Simulation summary

Compound & Symmetry & System & Method & Remark & Result \\
\hline
orthorhombic Cd2ZnSe3 (100) surface & No. 44 & terminated by Cd2ZnSe3 over Cd2ZnSe3, from the bulk band edges & r2SCAN+rVV10 & - & electron affinity 4.8 eV \\
monoclinic Na2CaP2S6·8H2O (10-1) surface & No. 15 & terminated by 4 H over S, from the bulk band edges & DFT-HSE06 & - & ionization potential 6.1 eV \\
monoclinic Cu2ZnSiTe2S2 (001) surface & No. 5 & terminated by a half layer of Zn over Te & DFT-r2SCAN & - & mean surface energy 0.44 J/m²; mean tensile surface stress averaged over directions 0.5 N/m \\
rhombohedral PtS2 & No. 166 & point defect F(S) & r2SCAN+rVV10 with HSE06 band edges & - & transition level above valence band (+1/0) 1.00 eV; transition level below conduction band (+1/0) 0.76 eV; transition level above valence band (0/-1) 1.47 eV; transition level below conduction band (0/-1) 0.29 eV \\
orthorhombic perovskite YGaO3 & - & point defect Zr(Y) & r2SCAN with HSE06 band edges & further charges may be stable & zero phonon line (hole capture at charge 0) 5.04 eV; relaxation energy (hole capture at charge 0) 1.00 eV; mean phonon energy (hole capture at charge 0) 65 meV; lower bound on the Huang Rhys factor (hole capture at charge 0) 15.3; classical barrier to nonradiative capture (hole capture at charge 0) 4.09 eV; emission peak if radiative (hole capture at charge 0) 4.04 eV \\
monoclinic Sr2Zr3O8 & No. 12 & self-trapped electron & DFT-r2SCAN & - & trapping energy 0.35 eV; level below conduction band 1.28 eV; distortion energy 0.93 eV; hopping barrier 0.07 eV \\
triclinic ZnSb2F12 (011) surface & No. 2 & terminated by F over F and F, from the bulk band edges & r2SCAN+rVV10 & - & electron affinity 6.3 eV \\
monoclinic Li5TaO5 & No. 12 & point defect Ta(Li), site 4i at 0.29 0 0.15 & DD-RSH-CAM & further charges may be stable & transition level above valence band (+4/+3) 4.51 eV; transition level below conduction band (+4/+3) 2.79 eV; transition level above valence band (+3/+2) 5.17 eV; transition level below conduction band (+3/+2) 2.13 eV; transition level above valence band (+2/0) 5.56 eV; transition level below conduction band (+2/0) 1.74 eV \\